## magnesium niobium carbide (MgNb2C) (R3m)
DFT-r2SCAN results
density: 5.751 g/cc
mean nearest-neighbor separation: 2.413 Å
cell length a: 3.143 Å
unit cell dimension c: 22.49 Å
average distance from the Nb site to its 3 nearest neighbors: 2.178 Å